Simulation summary

crystal & space group & functional & remark & formation enthalpy [eV atom⁻¹] \\
\hline
orthorhombic CN2Nb3 & Ima2, #46 & DFT (r2SCAN) & - & -1.02 \\
ZrTaIr2 & Pm & SG4 & - & -0.67 \\
cubic BN3Zr4 & Pm-3m, #221 & hybrid DFT (HSE06) & doubtful: it includes the strain energy of another functional's geometry & -1.64 \\
monoclinic CuCN2 (copper carbodiimide) & P2_1/c, #14 & r2SCAN+rVV10 & - & 0.28 \\
trigonal As2MoV & P-3m1, #164 & optB88-vdW & - & -0.31 \\
trigonal MoSe3TeZr & P3m1, #156 & hybrid DFT (HSE06) & doubtful: it includes the strain energy of another functional's geometry & -0.82 \\
cubic CuGaRh2 & Fm-3m, #225 & r2SCAN+SOC & - & -0.40 \\
HfSn2GeO8 & Cmm2 & hybrid DFT (HSE06) & doubtful: it includes the strain energy of another functional's geometry & -2.19 \\
monoclinic C2NbTaW2 & Pm, #6 & DFT (LDA) & doubtful: it includes the strain energy of another functional's geometry & -0.37 \\
cubic Ca6FNPb2 & Fm-3m, #225 & DFT (LDA) & - & -1.55 \\
orthorhombic Ag2SeSnTe2 & Cmc2_1, #36 & DFT-PBEsol & - & -0.10 \\
monoclinic Al2CFe2La2 & C2/m, #12 & OFR2 & - & -0.32 \\